Computed values

monoclinic N4Si2Sn in P21/m
functional: WC
calculated VBM–CBM gap: 2.19 eV

AlGe2S5Sb, nanosheet
functional: DFT-HSE06
calculated VBM–CBM gap: 0.89 eV